First-principles data

r²SCAN+rVV10 gives a surface Ir atom (bonded to 9 Ir, and to N of the adsorbate; 1.0 Å below the adsorbate-free surface's top heavy atom) beside intact adsorbed NO on (111) surface of iridium with 25% of its fcc hollows occupied by oxygen in a 2×2 superstructure (θ = 0.98 nm⁻²) an Ir-Ir bond length (min) of 2.75 angstrom, a maximum bond distance r_max(Ir–Ir) of 2.87 angstrom and an Ir–N bond length to the adsorbate of 1.76 angstrom.